Computed values

orthorhombic Au2 Bi2 Cu3 Ni1 (Amm2)
functional: DFT-HSE06
ΔEf: 0.09 eV/atom

BiAlPAs (Pmm2)
functional: DFT-PBEsol
ΔEf: 0.00 eV/atom

tetragonal Al2 N4 Sc1 Y1 (I-4m2)
functional: M11
calculated Eg^dir: 7.145 eV

tetragonal Ir3 Si1 (I4/mcm), (001) biaxial strain, ε = +4.5%
functional: r2SCAN+rVV10
calculated band gap Eg: 0.00 eV